Relaxed structures from a DFT study of these cases:
- bis(cyclopentadienyl)dimethylhafnium adsorbed on a full inhibitor layer of butanethiol (bound by BuSH → C4H9S* + ½ H2; 6.1 per nm²) on bare Cu(111)
- the reaction HfCp2Me2 → Hf(C5H5)2Me* + Me* (HfCp2Me2 = bis(cyclopentadienyl)dimethylhafnium) at a full inhibitor layer of butanethiol (bound by BuSH → C4H9S* + ½ H2; 6.1 per nm²) on bare Cu(111)
- the reaction [C4H9S]* + HfCp2Me2 → Me* + [C4H9S]Hf(C5H5)2Me (HfCp2Me2 = bis(cyclopentadienyl)dimethylhafnium) at a full inhibitor layer of butanethiol (bound by BuSH → C4H9S* + ½ H2; 6.1 per nm²) on bare Cu(111)
- the reaction HfCp2Me2 → HfC11H13* + CH3* (HfCp2Me2 = bis(cyclopentadienyl)dimethylhafnium) at a full inhibitor layer of butanethiol (bound by BuSH → C4H9S* + ½ H2; 6.1 per nm²) on bare Cu(111)
- bis(cyclopentadienyl)dimethylhafnium adsorbed on a full inhibitor layer of butanethiol (bound by BuSH → C4H9S* + ½ H2; 6.1 per nm²), less one molecule per cell, on bare Cu(111)
- the reaction [C4H9S]* + HfCp2Me2 → Me* + [C4H9S]Hf(C5H5)2Me (HfCp2Me2 = bis(cyclopentadienyl)dimethylhafnium) at a full inhibitor layer of butanethiol (bound by BuSH → C4H9S* + ½ H2; 6.1 per nm²), less one molecule per cell, on bare Cu(111)
- the reaction HfCp2Me2 → Hf(C5H5)2Me* + Me* (HfCp2Me2 = bis(cyclopentadienyl)dimethylhafnium) at a full inhibitor layer of butanethiol (bound by BuSH → C4H9S* + ½ H2; 6.1 per nm²), less one molecule per cell, on bare Cu(111)
- the reaction HfCp2Me2 → HfC11H13* + CH3* (HfCp2Me2 = bis(cyclopentadienyl)dimethylhafnium) at a full inhibitor layer of butanethiol (bound by BuSH → C4H9S* + ½ H2; 6.1 per nm²), less one molecule per cell, on bare Cu(111)

They can include metastable forms and reference structures, such as a clean host or a free molecule. Learned potentials proposed many of the starting structures, and made any amorphous part.

A slab (C48Cu108H97HfS9), relaxed in r2SCAN+rVV10 with the first 54 atoms held:
263
Lattice="13.0813 0 0 -6.5407 11.3288 0 0 0 32.5" pbc="T T F"
Cu 2.907 0 6
Cu 7.267 0 6
Cu 11.628 0 6
Cu 0.727 1.259 6
Cu 5.087 1.259 6
Cu 9.448 1.259 6
Cu -1.454 2.518 6
Cu 2.907 2.518 6
Cu 7.267 2.518 6
Cu 0.727 3.776 6
Cu 5.087 3.776 6
Cu 9.448 3.776 6
Cu -1.454 5.035 6
Cu 2.907 5.035 6
Cu 7.267 5.035 6
Cu -3.634 6.294 6
Cu 0.727 6.294 6
Cu 5.087 6.294 6
Cu -1.454 7.553 6
Cu 2.907 7.553 6
Cu 7.267 7.553 6
Cu -3.634 8.811 6
Cu 0.727 8.811 6
Cu 5.087 8.811 6
Cu -5.814 10.07 6
Cu -1.453 10.07 6
Cu 2.907 10.07 6
Cu 1.454 0 8.056
Cu 5.814 0 8.056
Cu 10.174 0 8.056
Cu -0.727 1.259 8.056
Cu 3.634 1.259 8.056
Cu 7.994 1.259 8.056
Cu 1.454 2.518 8.056
Cu 5.814 2.518 8.056
Cu 10.174 2.518 8.056
Cu -0.727 3.776 8.056
Cu 3.634 3.776 8.056
Cu 7.994 3.776 8.056
Cu -2.907 5.035 8.056
Cu 1.454 5.035 8.056
Cu 5.814 5.035 8.056
Cu -0.727 6.294 8.056
Cu 3.634 6.294 8.056
Cu 7.994 6.294 8.056
Cu -2.907 7.553 8.056
Cu 1.454 7.553 8.056
Cu 5.814 7.553 8.056
Cu -5.087 8.811 8.056
Cu -0.727 8.811 8.056
Cu 3.634 8.811 8.056
Cu -2.907 10.07 8.056
Cu 1.454 10.07 8.056
Cu 5.814 10.07 8.056
Cu 2.168 1.244 10.132
Cu 10.892 1.242 10.129
Cu 6.531 1.251 10.125
Cu 0.003 2.518 10.094
Cu 4.361 2.526 10.09
Cu 8.723 2.527 10.099
Cu 10.891 3.746 10.102
Cu 2.19 3.768 10.108
Cu 6.535 3.764 10.089
Cu -0.006 5.023 10.105
Cu 8.694 5.026 10.128
Cu 4.339 5.052 10.115
Cu -2.198 6.297 10.098
Cu 2.187 6.288 10.1
Cu 6.514 6.298 10.108
Cu -0.003 7.533 10.087
Cu 4.365 7.525 10.095
Cu 8.706 7.518 10.125
Cu -2.198 8.802 10.134
Cu 2.173 8.798 10.133
Cu 6.53 8.789 10.137
Cu -4.357 10.067 10.098
Cu -0.002 10.065 10.094
Cu 4.36 10.057 10.096
Cu -2.179 11.311 10.102
Cu 2.185 11.307 10.095
Cu 6.542 11.305 10.09
Cu 0.728 1.245 12.139
Cu 5.1 1.276 12.141
Cu 9.456 1.27 12.132
Cu 2.912 2.544 12.132
Cu 7.269 2.572 12.133
Cu 5.061 3.78 12.107
Cu -1.436 5.023 12.088
Cu 7.238 5.037 12.121
Cu 0.744 6.326 12.132
Cu -1.445 7.474 12.144
Cu 2.931 7.478 12.113
Cu 0.727 8.8 12.138
Cu 5.094 8.77 12.125
Cu -5.81 10.095 12.135
Cu -1.446 10.11 12.148
Cu 0.735 11.272 12.132
Cu 5.094 11.267 12.136
Cu -1.45 2.565 12.158
Cu 0.737 3.718 12.156
Cu 9.473 3.766 12.188
Cu 2.918 5.023 12.181
Cu -3.606 6.287 12.196
Cu 7.235 7.457 12.175
Cu -3.627 8.779 12.154
Cu 2.911 10.11 12.156
Cu -3.631 11.27 12.168
S 5.544 5.379 13.6
S 3.641 1.218 13.927
S 7.918 1.232 13.889
S 12.292 1.251 13.91
S 1.308 5.038 13.935
S -0.799 8.781 13.904
S 3.617 8.772 13.869
S 7.933 8.819 13.902
S 9.421 5.021 14.076
H 6.839 3.84 14.937
H -1.626 4.114 15.052
C 5.979 4.481 15.145
H -1.621 5.885 15.073
H 9.732 0.311 15.179
H 1.068 0.476 15.233
H 9.745 2.083 15.195
H 1.001 2.246 15.175
H 3.229 5.759 15.214
H 1.063 7.975 15.209
H -3.305 9.588 15.242
H -1.343 11.252 15.226
C 9.109 1.2 15.304
C 0.405 1.34 15.321
H 5.578 1.645 15.299
H 3.002 3.995 15.281
C -2.237 4.999 15.257
H -3.503 7.83 15.338
H 5.454 8.13 15.272
C 0.361 8.802 15.346
H 0.921 9.74 15.278
H 5.223 9.885 15.265
C 4.768 0.919 15.367
H 5.126 3.842 15.392
C 2.494 4.962 15.353
C -4.033 8.786 15.381
C 4.709 8.923 15.355
H 7.137 6.062 15.992
C 6.283 5.438 16.28
H 5.43 6.11 16.439
C 8.354 1.205 16.617
C -0.358 1.359 16.631
H 7.703 2.086 16.649
H -1.06 2.2 16.624
C 1.716 5.104 16.645
H 1.174 6.058 16.633
H -0.973 7.737 16.645
H 3.357 7.861 16.637
C -0.426 8.687 16.638
C 3.893 8.818 16.629
H 3.121 9.596 16.638
H -5.378 9.895 16.638
H 3.224 0.27 16.71
H 7.686 0.337 16.664
H 12.107 0.455 16.705
C 3.998 1.045 16.666
H 3.465 2.004 16.684
H 0.945 4.327 16.684
C -2.808 4.984 16.667
H 7.498 8.159 16.727
C -4.826 8.947 16.664
H -1.19 9.47 16.668
H 9.616 4.111 16.773
H 9.626 5.86 16.8
H 7.431 4.011 17.396
H -1.124 4.071 17.648
C 6.595 4.695 17.574
H 9.985 2.045 17.741
H -1.083 5.814 17.656
H 9.887 0.302 17.836
H 1.262 0.621 17.839
C 9.278 1.214 17.831
H 5.646 1.754 17.846
H 1.164 2.364 17.779
H 5.733 4.071 17.845
C -1.755 4.957 17.769
H 1.233 8.019 17.839
H 5.531 8.155 17.848
H -3.15 9.654 17.817
H 5.473 0.016 17.859
C 4.903 0.952 17.892
C 0.554 1.456 17.851
H 3.118 4.074 17.923
C 2.576 5.029 17.903
H 3.347 5.809 17.872
C 0.453 8.786 17.881
C -3.941 8.902 17.908
C 4.759 8.93 17.88
H 0.983 9.746 17.873
H 5.299 9.884 17.864
H -3.424 7.936 17.952
H 7.801 6.254 18.46
C 6.944 5.628 18.721
H 6.105 6.291 18.952
C 8.514 1.339 19.142
H 1.163 6.108 19.144
C 4.126 1.04 19.198
C -0.219 1.455 19.164
H 3.545 1.965 19.242
H -0.913 2.299 19.216
H 7.94 2.271 19.162
H 1.01 4.356 19.244
C -2.371 4.966 19.162
C 1.733 5.174 19.164
H -0.871 7.692 19.211
H 3.458 7.84 19.239
C -0.339 8.646 19.175
C 3.965 8.807 19.174
C -4.719 9.133 19.198
H 3.198 9.584 19.243
H -5.201 10.115 19.195
H 3.425 0.207 19.299
H 7.806 0.515 19.272
H 12.273 0.54 19.272
H 10.037 4.113 19.303
H -2.962 5.87 19.332
H 7.577 8.386 19.326
H -1.086 9.439 19.27
H 7.206 5.088 19.636
H -1.607 4.921 19.941
H 9.188 1.344 20.002
H 0.454 1.524 20.023
H 0.314 8.697 20.05
H 4.615 8.902 20.048
H 4.795 1.019 20.063
H 2.345 5.172 20.065
H -4.067 9.079 20.073
H 5.222 3.706 20.263
C 4.628 4.136 21.054
H 5.377 6.244 21.155
H 7.086 2.245 21.32
H 8.218 6.728 21.372
C 4.713 5.479 21.525
H 3.29 2.447 21.668
C 3.621 3.464 21.807
H -3.371 5.962 21.933
C 8.648 6.107 22.165
Cu 7.774 4.423 22.291
C 7.058 2.564 22.365
C 3.752 5.632 22.551
H 6.114 2.059 22.744
C 3.08 4.398 22.723
H 7.846 2.025 22.902
H 3.577 6.532 23.12
H 8.588 6.671 23.102
Hf 5.446 3.999 23.334
H 2.301 4.195 23.442
H 7.966 4.567 25.196
C 6.916 4.355 25.331
C 5.878 5.32 25.347
H 6.006 6.39 25.278
H 6.872 2.141 25.455
C 6.338 3.079 25.468
C 4.65 4.624 25.528
C 4.926 3.227 25.572
H 3.674 5.076 25.609
H 4.213 2.437 25.75

A slab (C36Cu108H81S9), relaxed in r2SCAN+rVV10 with the first 54 atoms held:
234
Lattice="13.0813 0 0 -6.5407 11.3288 0 0 0 27.5" pbc="T T F"
Cu 2.907 0 6
Cu 7.267 0 6
Cu 11.628 0 6
Cu 0.727 1.259 6
Cu 5.087 1.259 6
Cu 9.448 1.259 6
Cu -1.454 2.518 6
Cu 2.907 2.518 6
Cu 7.267 2.518 6
Cu 0.727 3.776 6
Cu 5.087 3.776 6
Cu 9.448 3.776 6
Cu -1.454 5.035 6
Cu 2.907 5.035 6
Cu 7.267 5.035 6
Cu -3.634 6.294 6
Cu 0.727 6.294 6
Cu 5.087 6.294 6
Cu -1.454 7.553 6
Cu 2.907 7.553 6
Cu 7.267 7.553 6
Cu -3.634 8.811 6
Cu 0.727 8.811 6
Cu 5.087 8.811 6
Cu -5.814 10.07 6
Cu -1.453 10.07 6
Cu 2.907 10.07 6
Cu 1.454 0 8.055
Cu 5.814 0 8.055
Cu 10.174 0 8.055
Cu -0.727 1.259 8.055
Cu 3.634 1.259 8.055
Cu 7.994 1.259 8.055
Cu 1.454 2.518 8.055
Cu 5.814 2.518 8.055
Cu 10.174 2.518 8.055
Cu -0.727 3.776 8.055
Cu 3.634 3.776 8.055
Cu 7.994 3.776 8.055
Cu -2.907 5.035 8.055
Cu 1.454 5.035 8.055
Cu 5.814 5.035 8.055
Cu -0.727 6.294 8.055
Cu 3.634 6.294 8.055
Cu 7.994 6.294 8.055
Cu -2.907 7.553 8.055
Cu 1.454 7.553 8.055
Cu 5.814 7.553 8.055
Cu -5.087 8.811 8.055
Cu -0.727 8.811 8.055
Cu 3.634 8.811 8.055
Cu -2.907 10.07 8.055
Cu 1.454 10.07 8.055
Cu 5.814 10.07 8.055
Cu 2.167 1.246 10.134
Cu 10.89 1.242 10.129
Cu 6.529 1.251 10.126
Cu 0.005 2.519 10.098
Cu 4.363 2.532 10.098
Cu 8.723 2.525 10.102
Cu 10.897 3.746 10.095
Cu 2.186 3.764 10.101
Cu 6.534 3.763 10.089
Cu -0.01 5.022 10.114
Cu 8.705 5.025 10.118
Cu 4.34 5.051 10.115
Cu -2.193 6.299 10.095
Cu 2.184 6.292 10.092
Cu 6.514 6.297 10.108
Cu -0.003 7.531 10.09
Cu 4.365 7.524 10.092
Cu 8.703 7.517 10.127
Cu -2.199 8.802 10.133
Cu 2.172 8.798 10.131
Cu 6.531 8.785 10.14
Cu -4.36 10.066 10.094
Cu -0.002 10.064 10.093
Cu 4.36 10.056 10.093
Cu -2.18 11.315 10.101
Cu 2.185 11.306 10.097
Cu 6.542 11.305 10.091
Cu 0.725 1.248 12.146
Cu 5.096 1.283 12.146
Cu 9.452 1.264 12.144
Cu -1.447 2.566 12.149
Cu 2.914 2.558 12.132
Cu 7.266 2.572 12.134
Cu 5.068 3.807 12.127
Cu -1.446 5.025 12.102
Cu 2.905 5.024 12.146
Cu 7.277 5.028 12.101
Cu 0.744 6.317 12.143
Cu -1.44 7.48 12.144
Cu 2.932 7.471 12.111
Cu -3.628 8.778 12.15
Cu 0.73 8.797 12.139
Cu 5.091 8.763 12.122
Cu -5.815 10.091 12.135
Cu -1.449 10.115 12.143
Cu 0.731 11.267 12.132
Cu 5.091 11.258 12.131
Cu 0.734 3.728 12.17
Cu 9.479 3.753 12.176
Cu -3.601 6.296 12.186
Cu 7.226 7.442 12.192
Cu 2.909 10.106 12.155
Cu -3.637 11.264 12.158
S 5.657 5.391 13.617
S 3.601 1.225 13.902
S 7.891 1.237 13.886
S 12.249 1.249 13.896
S -0.793 8.779 13.899
S 3.61 8.762 13.86
S 7.948 8.819 13.895
S 1.358 5.034 13.955
S 9.611 5.016 14.054
H 6.982 3.829 14.902
H -1.412 4.119 14.979
H -1.405 5.89 14.981
H 3.21 4.007 15.088
H 3.362 5.778 15.084
H 9.716 0.413 15.225
H 1.011 0.5 15.25
H 0.883 2.267 15.234
C 6.168 4.514 15.153
C -2.013 5.007 15.195
H 0.96 7.805 15.226
H -3.284 9.564 15.238
H 5.274 9.811 15.237
H 5.178 0.014 15.254
C 0.317 1.338 15.343
H 5.455 1.754 15.345
H 9.58 2.179 15.3
C 2.675 4.946 15.256
H -3.519 7.812 15.348
H 5.417 8.046 15.262
C 0.355 8.707 15.349
C 4.714 8.878 15.341
H 1.013 9.576 15.268
C 4.687 0.982 15.383
C 9.017 1.243 15.356
C -4.029 8.779 15.382
H 5.306 3.922 15.474
H 7.428 6.077 15.889
C 6.584 5.475 16.247
H 5.761 6.167 16.463
H 7.647 0.193 16.638
C 3.857 1.058 16.65
C 8.216 1.131 16.639
C -0.482 1.293 16.631
H 3.254 1.974 16.639
H -1.215 2.108 16.634
C -2.529 5.005 16.624
C 2.043 5 16.631
H -1.118 7.838 16.649
H 3.291 7.914 16.627
C -0.441 8.701 16.641
C 3.898 8.828 16.618
H 3.187 9.663 16.631
H -5.356 9.925 16.625
H 3.139 0.23 16.664
H 12.016 0.366 16.665
H 7.475 1.935 16.679
H 1.324 4.18 16.73
H 1.459 5.922 16.725
H 7.489 8.193 16.734
C -4.822 8.967 16.661
H -1.085 9.586 16.675
H 9.898 4.136 16.765
H -3.167 5.884 16.779
H 7.806 4.057 17.303
H -0.812 4.087 17.542
C 6.972 4.733 17.52
H -0.762 5.833 17.546
H 3.66 4.007 17.662
C -1.433 4.978 17.684
H 3.776 5.752 17.678
H 9.841 0.388 17.843
H 0.989 2.312 17.828
H 6.137 4.093 17.848
C 3.063 4.922 17.763
H 1.108 7.799 17.835
H 5.47 8.029 17.844
H -3.145 9.675 17.815
H 5.397 9.773 17.843
H 5.37 0.156 17.897
H 1.135 0.574 17.852
C 4.714 1.034 17.911
C 9.101 1.196 17.88
C 0.403 1.387 17.87
H 5.383 1.905 17.909
H 9.679 2.127 17.861
H -3.414 7.957 17.94
C 0.45 8.675 17.878
C -3.935 8.921 17.903
C 4.773 8.873 17.867
H 1.115 9.545 17.861
H 8.181 6.311 18.385
C 7.346 5.663 18.661
H 6.498 6.297 18.939
C 2.405 4.948 19.135
C -2.003 4.988 19.096
H 7.726 0.19 19.232
H 12.119 0.409 19.247
C 3.886 1.045 19.187
C 8.306 1.116 19.176
C -0.392 1.339 19.167
H 3.23 1.919 19.219
H -1.104 2.165 19.223
H 1.697 4.121 19.248
H -0.99 7.777 19.23
H 3.366 7.922 19.216
C -0.343 8.657 19.177
C 3.966 8.834 19.157
C -4.714 9.139 19.193
H 3.282 9.684 19.223
H -5.217 10.109 19.191
H 3.26 0.153 19.269
H 7.595 1.948 19.264
H 10.403 4.142 19.254
H -2.581 5.897 19.281
H 1.849 5.878 19.293
H 7.6 8.375 19.324
H -0.982 9.54 19.262
H 7.63 5.1 19.557
H -1.214 4.934 19.848
H 3.153 4.855 19.929
H 8.961 1.152 20.05
H 0.264 1.403 20.038
H 0.317 8.639 20.046
H 4.616 8.86 20.034
H 4.529 1.094 20.072
H -4.057 9.107 20.065
Cu 5.626 3.499 20.321

A slab (C48Cu108H97HfS9, net moment 1 μB), relaxed in r2SCAN+rVV10 with the first 54 atoms held:
263
Lattice="13.0813 0 0 -6.5407 11.3288 0 0 0 32.5" pbc="T T F"
Cu 2.907 0 6
Cu 7.267 0 6
Cu 11.628 0 6
Cu 0.727 1.259 6
Cu 5.087 1.259 6
Cu 9.448 1.259 6
Cu -1.454 2.518 6
Cu 2.907 2.518 6
Cu 7.267 2.518 6
Cu 0.727 3.776 6
Cu 5.087 3.776 6
Cu 9.448 3.776 6
Cu -1.454 5.035 6
Cu 2.907 5.035 6
Cu 7.267 5.035 6
Cu -3.634 6.294 6
Cu 0.727 6.294 6
Cu 5.087 6.294 6
Cu -1.454 7.553 6
Cu 2.907 7.553 6
Cu 7.267 7.553 6
Cu -3.634 8.811 6
Cu 0.727 8.811 6
Cu 5.087 8.811 6
Cu -5.814 10.07 6
Cu -1.453 10.07 6
Cu 2.907 10.07 6
Cu 1.454 0 8.056
Cu 5.814 0 8.056
Cu 10.174 0 8.056
Cu -0.727 1.259 8.056
Cu 3.634 1.259 8.056
Cu 7.994 1.259 8.056
Cu 1.454 2.518 8.056
Cu 5.814 2.518 8.056
Cu 10.174 2.518 8.056
Cu -0.727 3.776 8.056
Cu 3.634 3.776 8.056
Cu 7.994 3.776 8.056
Cu -2.907 5.035 8.056
Cu 1.454 5.035 8.056
Cu 5.814 5.035 8.056
Cu -0.727 6.294 8.056
Cu 3.634 6.294 8.056
Cu 7.994 6.294 8.056
Cu -2.907 7.553 8.056
Cu 1.454 7.553 8.056
Cu 5.814 7.553 8.056
Cu -5.087 8.811 8.056
Cu -0.727 8.811 8.056
Cu 3.634 8.811 8.056
Cu -2.907 10.07 8.056
Cu 1.454 10.07 8.056
Cu 5.814 10.07 8.056
Cu 2.169 1.244 10.131
Cu 10.892 1.242 10.129
Cu 6.531 1.251 10.124
Cu 0.002 2.518 10.093
Cu 4.361 2.525 10.089
Cu 8.723 2.527 10.099
Cu 10.891 3.746 10.101
Cu 2.19 3.768 10.107
Cu 6.534 3.764 10.088
Cu -0.006 5.023 10.104
Cu 8.694 5.026 10.127
Cu 4.339 5.052 10.115
Cu -2.198 6.297 10.097
Cu 2.188 6.289 10.1
Cu 6.514 6.298 10.107
Cu -0.003 7.533 10.087
Cu 4.365 7.525 10.094
Cu 8.706 7.518 10.124
Cu -2.198 8.802 10.134
Cu 2.173 8.798 10.133
Cu 6.53 8.789 10.135
Cu -4.357 10.067 10.098
Cu -0.002 10.065 10.093
Cu 4.361 10.058 10.095
Cu -2.179 11.311 10.101
Cu 2.185 11.307 10.094
Cu 6.542 11.305 10.089
Cu 0.729 1.245 12.136
Cu 5.1 1.276 12.139
Cu 9.455 1.271 12.132
Cu 2.912 2.543 12.13
Cu 7.268 2.573 12.13
Cu 5.06 3.779 12.106
Cu -1.436 5.023 12.087
Cu 7.237 5.037 12.121
Cu 0.745 6.326 12.132
Cu -1.445 7.473 12.143
Cu 2.933 7.478 12.114
Cu 0.728 8.8 12.138
Cu 5.094 8.771 12.122
Cu -5.81 10.095 12.135
Cu -1.446 10.11 12.147
Cu 0.735 11.272 12.131
Cu 5.094 11.267 12.135
Cu -1.45 2.565 12.158
Cu 0.736 3.717 12.153
Cu 9.473 3.766 12.187
Cu 2.918 5.022 12.182
Cu -3.607 6.287 12.195
Cu 7.233 7.457 12.173
Cu -3.628 8.778 12.154
Cu 2.912 10.111 12.155
Cu -3.631 11.271 12.169
S 5.541 5.38 13.599
S 3.646 1.221 13.925
S 7.915 1.234 13.888
S 12.296 1.249 13.907
S 1.305 5.031 13.934
S -0.799 8.78 13.903
S 3.618 8.776 13.867
S 7.932 8.816 13.901
S 9.421 5.021 14.073
H 6.837 3.84 14.932
H -1.628 4.111 15.049
C 5.977 4.48 15.143
H -1.62 5.882 15.07
H 9.731 0.308 15.173
H 1.07 0.471 15.23
H 9.745 2.08 15.193
H 1.005 2.24 15.175
H 3.224 5.759 15.212
H 1.061 7.97 15.208
H -3.307 9.59 15.24
H -1.344 11.25 15.224
C 9.109 1.198 15.301
C 0.408 1.335 15.32
H 5.583 1.641 15.299
H 3.002 3.995 15.282
C -2.237 4.997 15.254
H -3.5 7.831 15.337
H 5.453 8.124 15.269
C 0.361 8.798 15.346
H 0.922 9.735 15.279
H 5.227 9.88 15.265
C 4.77 0.918 15.366
H 5.124 3.841 15.389
C 2.492 4.96 15.353
C -4.033 8.785 15.379
C 4.71 8.92 15.353
H 7.136 6.059 15.991
C 6.282 5.435 16.279
H 5.43 6.109 16.438
C 8.354 1.2 16.615
C -0.356 1.352 16.629
H 7.702 2.079 16.647
H -1.057 2.194 16.623
C 1.713 5.101 16.645
H 1.169 6.053 16.632
H -0.976 7.733 16.642
H 3.356 7.859 16.636
C -0.428 8.683 16.637
C 3.894 8.815 16.627
H 3.124 9.595 16.638
H -5.381 9.891 16.636
H 3.224 0.273 16.709
H 7.688 0.33 16.661
H 12.109 0.449 16.702
C 4 1.045 16.665
H 3.469 2.005 16.683
H 0.944 4.322 16.684
C -2.808 4.982 16.664
H 7.499 8.154 16.725
C -4.827 8.944 16.663
H -1.192 9.467 16.666
H 9.614 4.112 16.77
H 9.629 5.86 16.798
H 7.427 4.006 17.393
H -1.125 4.065 17.643
C 6.593 4.691 17.572
H 9.985 2.043 17.738
H -1.08 5.808 17.653
H 9.891 0.299 17.831
H 1.263 0.614 17.837
C 9.28 1.209 17.828
C 0.555 1.449 17.849
H 5.65 1.751 17.845
H 1.166 2.357 17.778
H 5.73 4.068 17.843
C -1.754 4.953 17.766
H 1.23 8.013 17.838
H 5.532 8.148 17.844
H -3.152 9.655 17.816
H 5.472 0.013 17.859
C 4.905 0.95 17.89
H 3.118 4.075 17.923
C 2.574 5.028 17.902
H 3.342 5.811 17.871
C 0.45 8.781 17.881
C -3.942 8.901 17.907
C 4.762 8.925 17.877
H 0.981 9.74 17.874
H 5.304 9.878 17.861
H -3.422 7.936 17.95
H 7.802 6.248 18.457
C 6.945 5.624 18.718
H 6.107 6.287 18.951
C 8.516 1.332 19.139
H 1.157 6.103 19.143
C 4.128 1.042 19.197
C -0.218 1.448 19.162
H 3.549 1.969 19.24
H -0.911 2.292 19.215
H 7.94 2.263 19.16
H 1.011 4.351 19.245
C -2.37 4.961 19.158
C 1.73 5.172 19.164
H -0.876 7.687 19.21
H 3.46 7.839 19.238
C -0.343 8.641 19.174
C 3.969 8.805 19.172
C -4.72 9.129 19.196
H 3.205 9.584 19.243
H -5.205 10.11 19.194
H 3.424 0.212 19.299
H 7.81 0.506 19.269
H 12.273 0.533 19.269
H 10.037 4.11 19.299
H -2.958 5.866 19.33
H 7.577 8.38 19.323
H -1.09 9.434 19.268
H 7.208 5.083 19.633
H -1.606 4.913 19.937
H 9.19 1.338 19.999
H 0.455 1.515 20.02
H 0.31 8.691 20.049
H 4.621 8.897 20.045
H 4.797 1.021 20.062
H 2.343 5.173 20.064
H -4.069 9.076 20.072
H 5.223 3.719 20.266
C 4.629 4.148 21.058
H 5.392 6.246 21.17
H 7.089 2.223 21.322
H 8.231 6.704 21.369
C 4.718 5.487 21.531
H 3.293 2.459 21.669
C 3.624 3.477 21.808
H -3.358 5.951 21.937
C 8.657 6.081 22.163
Cu 7.805 4.388 22.282
C 7.074 2.548 22.366
C 3.763 5.64 22.561
C 3.09 4.406 22.733
H 6.132 2.057 22.756
H 7.861 2.005 22.9
H 3.59 6.541 23.131
H 8.59 6.649 23.098
Hf 5.457 4.003 23.347
H 2.31 4.203 23.451
H 7.975 4.571 25.195
C 6.926 4.361 25.34
H 6.015 6.394 25.28
C 5.887 5.325 25.357
H 6.878 2.146 25.48
C 6.347 3.086 25.49
C 4.939 3.238 25.608
C 4.661 4.631 25.552
H 3.686 5.084 25.636
H 4.225 2.449 25.782
